First-principles data

compound	symmetry	case	method	remark	substitution energy [eV]
GaAl7As4Sb4	R3m	Sn substituting for Sb (site 2 of 4), 1 in 12	TM	doubtful: it includes the strain energy of another functional's geometry	0.72